Computed values

According to PET-OMAD-S (machine-learned potential), In4Al2N5P [No. 8] (+2.4% biaxial strain parallel to (001)) has a strain energy of 12.47 meV per atom and a mean in-plane stress (negative in compression) of 5.409 GPa.
At the PET-OMat-S (machine-learned potential) level, tungsten mononitride [No. 186] (-1.2% biaxial strain parallel to (10-10)) shows a strain energy of 5.193 meV per atom and a mean in-plane stress (negative in compression) of -5.618 GPa.
At the SevenNet-0 (machine-learned potential) level, ZrTiGeSi3 [No. 5] (+1% biaxial strain parallel to (001)) shows a strain energy of 2.468 meV per atom and a mean in-plane stress (negative in compression) of 2.438 GPa.
According to DFT-r2SCAN, Sn4SeTe3 [No. 123] (-4.5% biaxial strain parallel to (001)) has a strain energy of 61.74 meV per atom and a mean in-plane stress (negative in compression) of -8.074 GPa.
According to PET-MAD-S 1.6 (machine-learned potential), Pt3NiAl4 [R3] (+1% uniaxial strain along [1-100]) has a strain energy of 0.917 meV per atom and a uniaxial stress σ (positive in tension) of 2.018 GPa.
At the DFT-r2SCAN level, lanthana [No. 191] (+1% biaxial strain parallel to (0001)) shows a strain energy of 2.100 meV per atom and a mean in-plane stress (negative in compression) of 1.691 GPa.
According to SevenNet-0 (machine-learned potential), InGaO3 [No. 148] (ε_[0001] = +1.6%, uniaxial) has a strain energy of 1.683 meV per atom and a uniaxial stress σ (positive in tension) of 2.934 GPa.
At the MACE-MPA-0 (machine-learned potential) level, Pd4SiGe3 [No. 107] (ε_[100] = -1.6%, uniaxial) shows a strain energy of 1.759 meV per atom and a uniaxial stress σ (positive in tension) of -2.292 GPa.
At the PBE+D3(BJ) level, Hg3S2Se [C2] (+2% biaxial strain in the (001) plane, other dimensions held) (remark: doubtful) shows a strain energy of 2.411 meV per atom.
According to PET-MAD-S 1.6 (machine-learned potential), a free-standing 2D crystal of ZrAsBr (ε_biax = +2% in plane) has a strain energy of 6.210 meV per atom and a mean in-plane 2D stress (positive = tensile) of 1.122 N/m.
At the DFT-r2SCAN level, half-Heusler titanium cobalt antimonide [No. 216] (ε_[110] = -1.2%, uniaxial) shows a strain energy of 1.566 meV per atom and a uniaxial stress σ (positive in tension) of -2.501 GPa.
At the PET-OMat-S (machine-learned potential) level, PbGa2O4 [No. 9] (+0.75% biaxial strain parallel to (001)) shows a strain energy of 0.699 meV per atom and a mean in-plane stress (negative in compression) of 0.934 GPa.
According to DFT (LDA), SnZnS2 [Pm] (-1.5% biaxial strain in the (010) plane) has a strain energy of 1.967 meV per atom and a mean in-plane stress (negative in compression) of -0.919 GPa.
According to PET-MAD-S 1.6 (machine-learned potential), Cu2InGaO4 [No. 164] (+2% biaxial strain in (10-10), no Poisson relaxation) has a strain energy of 11.85 meV per atom and a mean in-plane stress (negative in compression) of 7.436 GPa.
At the DFT (LDA) level, CdZnS2 [No. 156] (-4.5% biaxial strain parallel to (0001)) shows a strain energy of 34.96 meV per atom and a mean in-plane stress (negative in compression) of -6.014 GPa.
According to PET-OMAD-S (machine-learned potential), In2BrI [Cm] (-2% biaxial strain in the (001) plane) has a strain energy of 2.432 meV per atom and a mean in-plane stress (negative in compression) of -0.618 GPa.
According to PET-MAD-S 1.6 (machine-learned potential), Sc2InGa2N5 [R-3m] (+0.75% biaxial strain in the (0001) plane) has a strain energy of 1.904 meV per atom and a mean in-plane stress (negative in compression) of 3.725 GPa.
At the PET-OMat-S+D3(BJ) (machine-learned potential) level, Ga4TeSe3 [No. 156] (under +0.75% shear between [1-100] and [0001]) shows a strain energy of 0.038 meV per atom and a shear stress τ of 0.065 GPa.
According to GFN1-xTB (tight binding), alpha-gallium(III) oxide (uniaxial ε_[11-20] = +2.4%, ε_⊥ = 0) has a strain energy of 3.866 meV per atom and a uniaxial stress σ (positive in tension) of 4.708 GPa.
According to MACE-MPA-0+D3(BJ) (machine-learned potential), LaPbAlTiO6 [No. 216] (uniaxial ε_[001] = +3%, ε_⊥ = 0) has a strain energy of 9.254 meV per atom and a uniaxial stress σ (positive in tension) of 8.105 GPa.
According to CHGNet 0.3.0 (machine-learned potential), 4H-strontium manganite [No. 194] (-3% biaxial strain parallel to (0001)) (remark: not the ground state) has a strain energy of 14.23 meV per atom and a mean in-plane stress (negative in compression) of -6.394 GPa.
At the MACE-MPA-0 (machine-learned potential) level, ScNbSn4 [No. 97] (-0.75% biaxial strain parallel to (110)) shows a strain energy of 0.903 meV per atom and a mean in-plane stress (negative in compression) of -0.824 GPa.
At the DFT-PBEsol level, Al2GeSiO7 [No. 8] (-0.75% biaxial strain parallel to (001)) shows a strain energy of 1.182 meV per atom and a mean in-plane stress (negative in compression) of -2.130 GPa.
According to AM05, cubic lithium sulphide (-2% biaxial strain parallel to (001)) has a strain energy of 3.729 meV per atom and a mean in-plane stress (negative in compression) of -1.980 GPa.
At the EAM (force field) level, PtNi4 [No. 166] (-2% biaxial strain parallel to (0001)) shows a strain energy of 10.79 meV per atom and a mean in-plane stress (negative in compression) of -7.804 GPa.
According to SevenNet-0 (machine-learned potential), ScAl2N3 [Cm] (+1.2% uniaxial strain along [100]) has a strain energy of 0.960 meV per atom and a uniaxial stress σ (positive in tension) of 2.160 GPa.
At the DFT-PBEsol level, CsTaS3 [P63mc] (-1% biaxial strain in the (0001) plane) shows a strain energy of 0.739 meV per atom and a mean in-plane stress (negative in compression) of -0.448 GPa.
According to PBE+D3, InGaSSe [R3m] (-0.8% biaxial strain in the (0001) plane) has a strain energy of 1.043 meV per atom and a mean in-plane stress (negative in compression) of -0.820 GPa.
At the SevenNet-l3i5 (machine-learned potential) level, Sc2In3AlN6 [Pm] (+2% uniaxial strain along [100]) shows a strain energy of 1.069 meV per atom and a uniaxial stress σ (positive in tension) of 0.385 GPa.
According to MACE-MPA-0 (machine-learned potential), Mg2PCl [R3m] (+2.4% biaxial strain in the (0001) plane) has a strain energy of 8.368 meV per atom and a mean in-plane stress (negative in compression) of 2.153 GPa.
According to DFT-PBEsol, Ru5Cu2Al7 [No. 123] (+2.4% biaxial strain in (001), no Poisson relaxation) has a strain energy of 19.18 meV per atom and a mean in-plane stress (negative in compression) of 9.362 GPa.
According to PET-OMat-S (machine-learned potential), stishovite (silicon dioxide) (under +2.25% shear between [110] and [001]) has a strain energy of 2.924 meV per atom and a shear stress τ of 5.159 GPa.